- TaCrAlC (P-3m1, no. 164), under 5 GPa pressure: r2SCAN meta-GGA average DOS within approximately ±0.2 eV of the Fermi level 0.367 states/eV per atom
- CoNi3Ge2Si2 (Pm, no. 6), +1.5% (001) biaxial strain, out-of-plane dimension fixed: rev-vdW-DF2 average DOS within approximately ±0.2 eV of the Fermi level 0.293 states/eV per atom